an adlayer of NH on Si-terminated IrSi(011) (axes b < a < c), 1.57 nm² cell; optB88-vdW//rev-vdW-DF2 (remark: not checked against measurements; the surface itself rearranges; at best metastable in rev-vdW-DF2; the thin slab's top layer has slid); E_f per adsorbate at 17.8 nm⁻² (average, referenced to NH3(g) and H2(g)) 0.72 eV
Ir(111) surface carrying 15.7 adsorbed chlorine atoms per nm², with no termination before adsorption, cell area 0.76 nm²; r2SCAN+rVV10 (remark: a rebuilt layer, which a real surface needn't reach); broken back-bond count per simulation cell 17
Si2N2O [Cmc21], N on O's site, charge 0, spin 1/2, about Cs symmetry, nucleus: Si with 1 O at 1.62 Å and 3 N at 1.72 to 1.73 Å, 3.87 Å from the atom with the most spin, mean of 2 alike; r2SCAN on HSE06 geometries (remark: the isotropic part lacks core polarization); ²⁹Si a_iso 1.72 MHz; silicon-29 dipolar hyperfine coupling constant (A∥ − A_iso)/2 -0.31 MHz
interstitial C at the Al3Sc(111)/Ti-terminated TiN(111) coincidence interface, interfacial solute density of one atom per 0.87 nm², 1:4 surface cells in coincidence at 0°, TiN side strained by -3.4% and -3.4%; r²SCAN (remark: not checked against measurements; an idealized interface, with no sites tried inside the TiN; the conductor would break within itself first); ΔEFS of an interstitial solute, bulk Al3Sc site to TiN fracture surface (negative if bound) -0.88 eV
non-crystalline Si4O5N2, one triplet O2 molecule, most stable location in one simulation box, center-to-nearest-atom distance in undisturbed glass: 2.97 Å, shortest O···O contact: 2.94 Å; r2SCAN+rVV10 (remark: not checked against measurements; a learned potential made the glass; the search can miss sites where the gas takes an electron or reacts); solution energy E_sol (gas-phase reference, negative = bound) -0.33 eV; change in zero-point energy on dissolution 0.02 eV
Sb ad-cluster of 2 atoms on Mo(110), lowest-energy geometry found, no chemical reaction with the support; RPBE (remark: the same calculation in r2SCAN+rVV10 missed its lab check); energy gain per atom on clustering of isolated adatoms (positive if clustering is favourable) -0.11 eV; reaction energy for cluster(N) → cluster(N−1) + isolated adatom, all adsorbed -0.21 eV; mean adsorption energy per atom relative to free atoms (positive = exothermic) 4.02 eV
non-crystalline SiO2, one CO molecule, at the bottleneck of one simulation cell, in a ring of 7 Si and 7 O, centered 2.22 Å from the nearest atom of the unperturbed glass, shortest O–O contact 2.55 Å; r2SCAN+rVV10 (remark: not checked against measurements; a learned potential made the glass); permeation barrier (highest point on the lowest-barrier path through the glass, relative to the free gas) 0.64 eV; overall diffusion barrier along the optimal minimum-energy path (MEP) through the glass, referenced to the lowest-energy site 0.92 eV; ZPE correction to the activation energy of permeation 0.05 eV
fcc Cu(111) / ~10 Å melt-quenched Ti2ON / fcc Cu(111) junction, lowest-energy of 3 small samples, listed bottom to top, close-packed rows parallel, both leads aligned; r²SCAN (remark: this method missed its lab check; a learned potential made the glass); W_sep (rigid) at the weakest rigid cut 2.69 J/m2; relaxed W_sep at the weakest rigid cut 1.79 J/m2; rigid work of adhesion of the bottom Cu/Ti2ON interface 2.69 J/m2; rigid W_sep at the Ti2ON/upper Cu interface 2.76 J/m2